Computed values

We ran HSE06 on the (001) surface of Ta10W [C2/m] (18.5 Å film) (remark: doubtful: it includes the strain energy of another functional's geometry) and found that its γ_surf is 3.03 J/m^2.

We ran HSE06 on the Au13Cu2(110) surface [P-1] (7.9 Å thick layer) (remark: doubtful: it includes the strain energy of another functional's geometry) and found that its γ_surf is 1.05 J/m^2.

We ran r2SCAN on the Mg3MnO4(100) surface [I4/mmm] (4.3 Å thick layer) (remark: not the ground state) and found that its γ_surf is 0.95 J/m^2.

We ran EAM (force field) on the (11-20) surface of Ti [R-3m] (7.2 Å film) and found that its γ_surf is 1.51 J/m^2. Measurements on Ti (P63/mmc) find a mean surface energy of 1.7 J/m².

When the (10-10) surface of Hf4In2BN [P-3m1] (11.5 Å film) is calculated with r2SCAN, the γ_surf is 2.32 J/m^2.

We ran LDA on the (10-11) surface of D019 WIr3 [P63/mmc] (16.1 Å film) (remark: doubtful: it includes the strain energy of another functional's geometry) and found that its γ_surf is 4.21 J/m^2.

When the Ra2GeO4(001) surface [I4/mmm] (6.7 Å thick layer) is calculated with r2SCAN, the γ_surf is 0.27 J/m^2.

We ran optPBE-vdW on the Li2RuSnO6(100) surface [Pnn2] (9.8 Å thick layer) (remark: doubtful: it includes the strain energy of another functional's geometry) and found that its γ_surf is 0.82 J/m^2.

We ran SevenNet-0 (machine-learned potential) on the (100) surface of YAgS2 [P2/m] (6.5 Å film) and found that its γ_surf is 0.29 J/m^2.

We ran MACE-MPA-0 (machine-learned potential) on the YRh4Ga2Al(10-10) surface [R-3m] (5.0 Å thick layer) and found that its γ_surf is 1.48 J/m^2.

When the SrCuO4(001) surface [P-1] (18.4 Å thick layer) is calculated with PBEsol, the γ_surf is 0.60 J/m^2.

When the MgRh2Zn3(010) surface [P2_1/m] (4.0 Å thick layer) is calculated with SevenNet-0 (machine-learned potential), the γ_surf is 1.32 J/m^2.

We ran r2SCAN on the NbSn2(001) surface [I4/mmm] (4.6 Å thick layer) and found that its γ_surf is 1.01 J/m^2.

We ran LDA on the (110) surface of Ba2Al [C2/m] (8.8 Å film) (remark: doubtful: it includes the strain energy of another functional's geometry) and found that its γ_surf is 0.35 J/m^2.

When the ScCuIn(10-10) surface [P-62m] (19.0 Å thick layer) is calculated with LDA (remark: doubtful: it includes the strain energy of another functional's geometry), the γ_surf is 1.85 J/m^2.

When the MgCdSSe(100) surface [Pmn2_1] (10.4 Å thick layer) is calculated with HSE06, the γ_surf is 0.39 J/m^2.

We ran MACE-MPA-0 (machine-learned potential) on the (10-10) surface of Zr3Ir2RhAl3 [P-62m] (18.3 Å film) and found that its γ_surf is 1.93 J/m^2.

When the (11-20) surface of MgLaNi2P2 [P-3m1] (7.9 Å film) is calculated with PBEsol, the γ_surf is 1.28 J/m^2.

We ran r2SCAN on the Ti2Mo5(0001) surface [R-3m] (6.4 Å thick layer) and found that its γ_surf is 3.55 J/m^2.

We ran r2SCAN on the BaCu2Al(010) surface [Pmmn] (10.4 Å thick layer) and found that its γ_surf is 0.95 J/m^2.

We ran PBEsol on the Ta4Ir(100) surface [I4/m] (7.1 Å thick layer) and found that its γ_surf is 2.97 J/m^2.

We ran MACE-MPA-0 (machine-learned potential) on the BaAg2Al(10-10) surface [P6_3/mmc] (11.9 Å thick layer) and found that its γ_surf is 0.73 J/m^2.

When the (10-10) surface of Sr2CdO3 [P-3m1] (6.1 Å film) is calculated with r2SCAN (remark: doubtful: the cells may differ in a second way, such as a distortion that only some of them made, so their differences needn't come from the stated change), the γ_surf is 1.24 J/m^2.

We ran PET-OMAD-S (machine-learned potential) on the Pd4CuAl3(110) surface [P4/mmm] (4.3 Å thick layer) and found that its γ_surf is 1.35 J/m^2.